Calculated properties

crystal	symmetry	functional	remark	magnetic moment [μB/atom]
Mg2H(BH4)3	Cc	DFT (r2SCAN)	-	0.00
Na2NiTe	Cmcm	DFT (PBE)	-	0.00
Rh2Ge3Se3	R-3	r2SCAN+rVV10	-	0.00
BaAlSn	P-6m2	r2SCAN+rVV10	-	0.00
CsCrCl4	C2/c	DFT (PBE)	-	0.50
KCu4S3	P63/mmc	DFT (r2SCAN)	-	0.00
Cs2NaLiF4	Amm2	r2SCAN0	-	0.00
Pb3Ni2O4(PO4)2	C2/m	r2SCAN+U	the magnetic order is undecided	0.00